Calculated properties

gaseous InMe(NEtMe), name: (ethylmethylamido)(methyl)indium; ωB97X-D3(BJ); In-C distance (center to ligand) 2.189 Å; In-N distance 2.048 Å; C-In-N angle 112 degrees
the reactant complex of the gas-phase protolysis In(CH3)3 + N2H4 → In(NH2NH)(CH3)2 + CH4, singlet; ωB97X-D3(BJ); In-C distance (bond that the reaction breaks) 2.17 Å; In-C Mayer bond order (bond that the reaction breaks) 1.01; H-N distance (bond that the reaction breaks) 1.01 Å; H-N Mayer bond order (bond that the reaction breaks) 0.98; In-N distance (bond that the reaction forms) 2.41 Å; In-N Mayer bond order (bond that the reaction forms) 0.26